Computed values

BiIn8 (P-31m)
functional: r²SCAN+rVV10
heat of formation: 0.03 eV atom⁻¹

K14O24Pb17 (110) (P1)
functional: r2SCAN
specific surface energy: 0.35 J m-2

ClKO2Te2Th2 (P4/nmm)
functional: HSE06
computed min. direct gap: 1.21 eV
computed band gap with SOC: 0.83 eV

As7Te2Zn12 (100) (C2/m)
functional: r2SCAN
remark: perhaps lowered by a distortion
specific surface energy: 0.45 J m-2

Al5As3S3 (Pmc21)
functional: r²SCAN+rVV10
shear modulus of elasticity: 29 GPa
tensile modulus: 74 GPa

Ag2ZnSnS4 (I-42m), (103) surface
functional: r2SCAN
specific surface energy: 0.48 J m-2

ZrNi8InGa6 (P4/mmm)
functional: r²SCAN+rVV10
shear modulus of elasticity: 64 GPa
tensile modulus: 171 GPa

In2STe2 (100) (Imm2)
functional: r²SCAN+rVV10
specific surface energy: 0.45 J m-2

α-niobium subcarbide (Pnma)
functional: r2SCAN
K_0: 238 GPa

Be2CdSe3 (Fdd2)
functional: HSE06
computed min. direct gap: 3.34 eV
computed band gap with SOC: 3.23 eV

diarsenic trisulfide (As2S3) (I213)
functional: r²SCAN+rVV10, without spin-orbit coupling, at 300 K
electron effective mass for density of states calculations: 3.05 m₀
hole DOS mass: 8.06 m₀

BaBe13 (P4/mbm)
functional: r2SCAN
calculated density: 2.66 g/cc
ΔE vs. competing phases: 146 meV atom⁻¹
cohesive energy: 3.53 eV atom⁻¹
density of states at the Fermi level: 0.20 per eV per atom